First-principles data

HSE06 gives SnGe2SiSe8 [P2] a lattice parameter along the a axis of 6.031 Å, a b-axis lattice constant of 9.657 Å and a c of 6.048 Å.